First-principles data

At the HSE06 on r²SCAN geometries level, cubic SiC (3C, F-43m) with 3.12% of the silicon atoms replaced by manganese (1.5×10²¹ cm⁻³) (neutral dopants arranged periodically, fixed undoped r2SCAN cell, without spin-orbit interaction) (remark: not checked against measurements; the conduction band edge is ill-defined) shows a shift on doping of the lowest level into which the conduction band edge splits (majority spin) of -0.530 eV, a spectral weight of the lowest level into which the conduction band edge splits (majority spin) of 25 %, a shift on doping of the second-lowest level into which the conduction band edge splits (majority spin) of 0.359 eV and a spectral weight of the second-lowest level into which the conduction band edge splits (majority spin) of 70 %.